r²SCAN gives BeGa2SiN4 (C222_1) a formation enthalpy of -0.96 eV atom⁻¹.